Calculated properties

crystal  symmetry  case  method  remark  result
Ni1 Sb3 Zr5  P63/mcm  tantalum replacing zirconium (8-fold site), site fraction 1/20  HSE12s  -  electronic density of states near the Fermi level (within about 0.4 eV) 0.466 states/eV per atom
Co1 Ga6 Ni2  P-3m1  iron replacing nickel, site fraction 1/8  r2SCAN+rVV10  -  electronic density of states near the Fermi level (within about 0.4 eV) 0.483 states/eV per atom; spin polarization ratio near the Fermi energy 0.68 %; largest on-site spin moment 2.179 μB
Ag3 Au12 Pd1  P4/mmm  neutral silver vacancy (site 1 of 2), simulation box of 32 atoms  HSE06  -  electronic density of states near the Fermi level (within about 0.4 eV) 0.262 states/eV per atom
Al1 Ti3  I4/mmm  neutral titanium vacancy (site 1 of 2), simulation box of 36 atoms  HSE06  -  electronic density of states near the Fermi level (within about 0.4 eV) 0.729 states/eV per atom
Hf3 Mo4 Si4 Zr1  Pm  -  r2SCAN  -  electronic density of states near the Fermi level (within about 0.4 eV) 0.418 states/eV per atom; enthalpy of mixing ΔH_mix from the Pnma end members HfMoSi and ZrMoSi 0.631 meV atom⁻¹
Pd3Ni  C2/m  -  r2SCAN  -  electronic density of states near the Fermi level (within about 0.4 eV) 1.196 states/eV per atom; spin polarization ratio near the Fermi energy -58.06 %; largest on-site spin moment 1.026 μB
Cr4 Mo2 Ta1 V1  P-4m2  -  vdW-DF-cx  -  electronic density of states near the Fermi level (within about 0.4 eV) 0.629 states/eV per atom
Ge1 Ni2  P63/mmc  chromium replacing germanium, 8.33% Cr doping  r2SCAN  -  electronic density of states near the Fermi level (within about 0.4 eV) 0.606 states/eV per atom; spin polarization ratio near the Fermi energy 6.16 %; cell spin magnetic moment 4.169 μB; largest on-site spin moment 3.009 μB
MgNiN  P42/mmc  Mn substituting for Mg, 1 in 8  PBEsol  -  electronic density of states near the Fermi level (within about 0.4 eV) 0.581 states/eV per atom; cell spin magnetic moment 0.093 μB; largest on-site spin moment 2.346 μB; spin polarization ratio near the Fermi energy -7.10 %
Ge4 Hf2 Mo3  P21/c  -  vdW-DF2  -  electronic density of states near the Fermi level (within about 0.4 eV) 0.643 states/eV per atom
Co3 Ti4  R-3  neutral titanium vacancy (next to 6 Co and 2 Ti), simulation box of 28 atoms  r2SCAN  doubtful  electronic density of states near the Fermi level (within about 0.4 eV) 0.706 states/eV per atom; spin polarization ratio near the Fermi energy 47.25 %; cell spin magnetic moment 10.59 μB; largest on-site spin moment 1.433 μB
Bi1 Ga1 In6  P4/mmm  -  MS0  -  electronic density of states near the Fermi level (within about 0.4 eV) 0.446 states/eV per atom
Mo1 Ni3 Ru4  Pmm2  -  r2SCAN  -  electronic density of states near the Fermi level (within about 0.4 eV) 1.118 states/eV per atom; Voigt–Reuss–Hill shear modulus 106.5 GPa; Young's modulus (Voigt–Reuss–Hill average) 283.6 GPa; Hill-averaged Poisson ratio 0.331; isotropic aggregate V_P 6.180 km/s; transverse elastic wave velocity in the polycrystal 3.107 km/s
Si8 Ta2 Ti1 V1  C2  neutral hydrogen interstitial defect, simulation box of 36 atoms  rev-vdW-DF2  -  electronic density of states near the Fermi level (within about 0.4 eV) 0.434 states/eV per atom
Hf1 P2 Sc2  P4/mbm  chlorine replacing phosphorus, site fraction 1/16  PBEsol  -  electronic density of states near the Fermi level (within about 0.4 eV) 0.698 states/eV per atom
Ca1 Mg1 Y1 Zn1  F-43m  aluminum replacing zinc, site fraction 1/8  OFR2  -  electronic density of states near the Fermi level (within about 0.4 eV) 0.688 states/eV per atom